Ba2FeMoO6 (space group P-6m2) / DFT (r2SCAN) / calculated VBM–CBM gap: 0.00 eV
LaY3P4 (space group R-3m, rhombohedral) / r2SCAN+rVV10 / calculated density: 4.60 g/cm3 / formation energy with respect to competing phases: 14 meV per atom / E_coh: 5.79 eV per atom / density of states at the Fermi level: 0.07 per eV per atom